Simulation summary

When skutterudite CoAs3 is calculated with r²SCAN, the shear modulus is 97.1 GPa, the Young's modulus is 231 GPa, the Poisson ratio is 0.19, the density is 6.83 g/cm³, the hydrostatic bulk modulus is 124 GPa and the universal anisotropy index is 0.05. Experiment gives CoAs3 (Im-3) a density of 6.5 g/cm³ (skutterudite, from specific gravity) and a bulk modulus of 101 GPa (skutterudite). We ran r²SCAN+rVV10 shifted to the HSE06 gap on C11H13N5O4S in P-1 and found that its refractive index at long wavelengths is 1.76, its electronic permittivity is 3.11, its refractive index at 589 nm is 1.81, its birefringence at long wavelengths is 0.326, its birefringence at 589 nm is 0.383 and its Abbe number is 20. When RaGd2F8 in C2/m is calculated with r²SCAN, the energy above hull is 0.0 meV/atom, the cohesive energy is 5.85 eV/atom, the density is 6.98 g/cm³ and the formation energy with spin-orbit coupling is -4.344 eV/atom. We ran r²SCAN+rVV10 on La8SiP3Cl4 in R-3m and found that its nearest neighbours (La–P) is 2.90 Å, its nearest neighbours (La–Si) is 2.94 Å and its nearest neighbours (La–Cl) is 3.07 Å.